At the HISS level, a Sb_Si center in low quartz (SiO2) (net spin 1 μB at charge 0 and 0 μB at charge -1, in a metastable form at charge 0) (remark: such values missed their lab check) shows a vertical emission energy if radiative (electron capture at charge 0) of 2.44 eV, a vertical photoionization energy (electron release from charge -1) of 5.63 eV, a vertical emission energy if radiative (hole capture at charge -1) of 3.34 eV and a vertical photoionization energy (hole release from charge 0) of 6.54 eV.
According to RPBE + transition-state theory with a kT/h prefactor, an unsaturated bond on a Si atom bonded to three other Si atoms, close to the interface of Si2N2O on Si(001) (1.0 Å into the Si from interface 2, total charge 0, reaction: Si-H → H in one of that atom's back bonds) (remark: one path at one site in one model; the same calculation in HSE06 missed its lab check) has a log10 of the zero-point-corrected forward rate per second (at 125 °C) of -5.8, a log10 of the zero-point-corrected forward rate per second (at 400 °C) of 2.1, a log10 of the zero-point-corrected reverse rate per second (at 125 °C) of 10.6 and a log10 of the zero-point-corrected reverse rate per second (at 400 °C) of 11.8.
According to HSE06 on r2SCAN geometries, the (111) intrinsic stacking fault in AlAs [No. 216] (under 2% tensile biaxial strain in the plane, repeated every 46 Å) (remark: not checked against measurements) has a calculated band gap without the fault of 1.967 eV.
According to r2SCAN molecular dynamics, the recoil ejection of SiCl from the surface of Si(111), with one H on each top Si atom, then modified (H replaced by Cl: 0.9 per nm²) (kick along the outward normal to the group SiCl as a whole, which has 3 Si-Si bonds to the surface and whose Si lies 2.09 Å below the highest atom, 1.15 nm² cell at 0 K, one trajectory after a recoil of 9.622 eV) has a rise of the SiCl (at 126.26 fs) of 3.51 Å.